* Cd2ZnCl6, nanosheet: SevenNet-0 (machine-learned potential) lowest optical phonon at the zone centre (negative if imaginary) 38.25 cm⁻¹
* rhombohedral Sb2Te3 [No. 166], +4.5% uniaxial strain along [11-20], other dimensions held: PET-OMat-S+D3(BJ) (machine-learned potential) energy relative to the unstrained cell 10.58 meV/atom, uniaxial stress, positive in tension 2.336 GPa
* trigonal NbW3S7Se [No. 156]: LDA (remark: doubtful: it includes the strain energy of another functional's geometry) formation energy -1.02 eV/atom
* MgZn2O3 [Cmc21]: rigid-ion Morse (force field) volume 11.8 Å³/atom
* orthorhombic InAl3Sb4 [No. 25], -0.75% biaxial strain in the (100) plane: PBE lattice constant a 4.503 Å, lattice constant b 8.889 Å, lattice constant c 6.262 Å, density 4.524 g/cm³, mean distance to the nearest neighbour 2.703 Å, shortest distance from In to its first shell of neighbours 2.827 Å
* trigonal Cd3Hg3S4Se2 [No. 156]: Stillinger-Weber (force field) bulk modulus 60 GPa
* trigonal CuZn2O3 [No. 156], P3m1 order with 17% unlike pairs: PBE volume 12.2 Å³/atom
* Rb2Pd3Se4 [Fddd], +1% uniaxial strain along [010], other dimensions held: HSE06 calculated band gap 1.72 eV
* FeBi2Se4, nanosheet, +6% biaxial strain in its plane: WC magnetic moment 0.57 μB/atom
* hexagonal La2ZrN2S2 [No. 187]: SevenNet-l3i5 (machine-learned potential) (remark: without LO-TO splitting) highest zone-center phonon 519 cm-1
* orthorhombic TaW3O8 [No. 47], -2.25% biaxial strain in the (100) plane: PET-OMAD-S (machine-learned potential) energy relative to the unstrained cell 18.77 meV/atom, mean in-plane stress, positive in tension -11.84 GPa
* tetragonal PbSi2 [No. 119]: PBE lowest optical phonon at the zone centre (negative if imaginary) 39.71 cm⁻¹
* rhombohedral SnGeSi12 [No. 160]: PET-OMat-S (machine-learned potential) formation energy 0.06 eV/atom
* alpha-Mg3Sb2, -1.5% biaxial strain in the (0001) plane: r2SCAN calculated band gap 0.65 eV [experiment: unstrained Mg3Sb2 (hexagonal, P-3m1): band gap 0.82 eV]
* h-WO3 [No. 191], +3% uniaxial strain along [1-100]: PBEsol (remark: doubtful) hole mass (harmonic mean over directions) 1.873 m_e, energy relative to the unstrained cell 14.57 meV/atom
* rhombohedral AuBiNCl [No. 160]: rev-vdW-DF2 formation energy 0.36 eV/atom
* orthorhombic Ag2ZnSnTe4 [No. 39]: SevenNet-0 (machine-learned potential) bulk modulus 34 GPa
* orthorhombic PbMo3C2Ge2 [No. 35]: PBE formation energy 0.66 eV/atom
* monoclinic CoPt2Ni [No. 8]: r²SCAN+rVV10 calculated band gap 0.00 eV
* orthorhombic HAlO2 [No. 59]: PBE+D3(BJ) formation energy -2.32 eV/atom [experiment: HAlO2 (boehmite, Cmcm): formation enthalpy -987.4 kJ/mol (298 K)]
* monoclinic WMo2ReS8 [No. 8], -4.5% uniaxial strain along [010], other dimensions held: r²SCAN+D3(BJ) density of states within about 0.4 eV of the Fermi level 0.196 states/eV per atom, energy relative to the unstrained cell 25.30 meV/atom, uniaxial stress, positive in tension -10.90 GPa
* tetragonal InAlSb2 [No. 122], +3% biaxial strain in the (001) plane, other dimensions held: PET-MAD-S 1.6+D3(BJ) (machine-learned potential) (remark: without LO-TO splitting) highest zone-center phonon 291 cm-1
* monoclinic GeSi3 [No. 10]: PBE (remark: doubtful: the gap is so narrow that the bands may be inverted) electron effective mass 0.27 m_e
* BiSb3SeTe5 [Cm]: HSE06@PBE (remark: doubtful: the gap is so narrow that the bands may be crossed or inverted) calculated band gap 0.02 eV
* trigonal PbSiCSn [No. 156]: RPBE density of states within about 0.2 eV of the Fermi level 0.333 states/eV per atom
* Li2TaNbO6 [R3], at 6 GPa: PBEsol volume 10.1 Å³/atom
* AuTlAsCl [P3m1], at 3 GPa: optB88-vdW (remark: doubtful) mean Fermi velocity 3.043 10⁵ m/s
* rhombohedral NiZnTi2O6 [No. 146], -2% uniaxial strain along [1-100]: PBEsol largest spin moment on one atom 1.490 μB, energy relative to the unstrained cell 3.009 meV/atom, uniaxial stress, positive in tension -4.614 GPa
* orthorhombic Pt10Tl2AsP [No. 47], -2.4% uniaxial strain along [100], other dimensions held: revPBE density of states within about 0.4 eV of the Fermi level 0.236 states/eV per atom
* rhombohedral YCdInO4 [No. 160], on the lattice of ScCdInO4: PBEsol calculated band gap 1.26 eV
* tetragonal In4GaSbAs4 [No. 107]: BLYP (remark: doubtful) density of states within about 0.2 eV of the Fermi level 0.479 states/eV per atom
* α-Ti [P63/mmc], at 16 GPa: PBEsol resistivity times mean free path, ρλ (in the basal plane) 11.60 10⁻¹⁶ Ω m², resistivity times mean free path, ρλ (along c) 8.330 10⁻¹⁶ Ω m²